Simulation summary

| formula | system | theory | remark | result |
|---|---|---|---|---|
| Al(CH3)* + H* → Al* + CH4* on Al/Ir-terminated IrAl(110) | - | rev-vdW-DF2 | - | Al–C distance in the transition state, breaking bond 2.15 Å; C···H distance in the TS geometry (bond making) 1.41 Å; magnitude of the TS imaginary frequency with the slab atoms held fixed 1316 cm^-1; q_Bader(ads) at the TS 1.30 e; E_ZPE(TS) − E_ZPE(IS) -0.02 eV |
| Langmuir–Hinshelwood step Al(CH3)(a) + H(a) → Al(a) + CH4(a) on the Al-terminated (110) face of Al3Ta | - | rev-vdW-DF2 | - | Al–C distance in the transition state, breaking bond 2.24 Å; C···H distance in the TS geometry (bond making) 1.43 Å; magnitude of the TS imaginary frequency with the slab atoms held fixed 1336 cm^-1; E_ZPE(TS) − E_ZPE(IS) -0.01 eV |
| the reaction AlH(CH3)2Cl* + ScCl2* → AlH(CH3)Cl* + Sc(CH3)Cl2* on Al/Sc-terminated Al3Sc(111) | - | rev-vdW-DF2 | the saddle is only one stage's, and another may be higher; the barrier may be too low, as DFT didn't follow the whole path; DFT didn't follow the whole path | Al–C distance in the transition state, breaking bond 2.91 Å; C···Sc distance in the TS geometry (bond making) 2.32 Å; magnitude of the TS imaginary frequency with the slab atoms held fixed 70 cm^-1; q_Bader(ads) at the TS -1.01 e; E_ZPE(TS) − E_ZPE(IS) -0.01 eV |
| reaction Al(C2H5)(hfac)* → Al(hfac)* + C2H5* on Al-terminated θ-CuAl2(001) | hfac: hexafluoroacetylacetonate | rev-vdW-DF2 | - | Al–C distance in the transition state, breaking bond 2.96 Å; magnitude of the TS imaginary frequency with the slab atoms held fixed 19 cm^-1; q_Bader(ads) at the TS -2.18 e; E_ZPE(TS) − E_ZPE(IS) -0.05 eV |
| reaction Al(CH3CH(CH2)CH3)3* → Al(CH3CH(CH2)CH3)2* + CH3CH(CH2)CH3* on Al/Ni-terminated NiAl(110) precovered with 12.2 Al per nm² | 1.64 nm² cell | rev-vdW-DF2 | - | Al–C distance in the transition state, breaking bond 2.70 Å; magnitude of the TS imaginary frequency with the slab atoms held fixed 60 cm^-1; q_Bader(ads) at the TS -0.54 e; E_ZPE(TS) − E_ZPE(IS) -0.02 eV |
| reaction AlH(Cp)* → AlH* + (Cp)* on Al/Rh-terminated RhAl(110) | - | rev-vdW-DF2 | - | Al–C distance in the transition state, breaking bond 2.76 Å; magnitude of the TS imaginary frequency with the slab atoms held fixed 131 cm^-1; q_Bader(ads) at the TS 0.51 e; E_ZPE(TS) − E_ZPE(IS) -0.02 eV |
| the reaction AlH(CH3)Br* → AlHBr* + CH3* on Al-terminated Al3Ti(110) | - | rev-vdW-DF2 | the saddle is mainly another motion than the bond's breaking | Al–C distance in the transition state, breaking bond 2.29 Å; magnitude of the TS imaginary frequency with the slab atoms held fixed 118 cm^-1; q_Bader(ads) at the TS -1.11 e; E_ZPE(TS) − E_ZPE(IS) -0.03 eV |
| the reaction Al(CH3CH(CH2)CH3)2(acac)* → Al(CH3CH(CH2)CH3)(acac)* + CH3CH(CH2)CH3* on Al-terminated RuAl(100) | acac: acetylacetonate | rev-vdW-DF2 | - | Al–C distance in the transition state, breaking bond 2.18 Å; magnitude of the TS imaginary frequency with the slab atoms held fixed 37 cm^-1; q_Bader(ads) at the TS -2.00 e; E_ZPE(TS) − E_ZPE(IS) 0.00 eV |
| Al(CH3)2Cl* → Al(CH3)Cl* + CH3* on Mo(321) | - | rev-vdW-DF2 | a lower path, on which other bonds change too, may exist; it probably has a faster way to split; further bonds break past the saddle | Al–C distance in the transition state, breaking bond 2.43 Å; magnitude of the TS imaginary frequency with the slab atoms held fixed 143 cm^-1; q_Bader(ads) at the TS -0.45 e; E_ZPE(TS) − E_ZPE(IS) -0.02 eV |
| surface reaction AlH(CH3)2Cl* + TiCl3* → Ti(CH3)Cl3* + AlH(CH3)Cl* on the Al-terminated γ-TiAl(110) surface | - | rev-vdW-DF2 | - | Al–C distance in the transition state, breaking bond 2.24 Å; C···Ti distance in the TS geometry (bond making) 3.04 Å; magnitude of the TS imaginary frequency with the slab atoms held fixed 110 cm^-1; q_Bader(ads) at the TS -2.73 e; E_ZPE(TS) − E_ZPE(IS) 0.03 eV |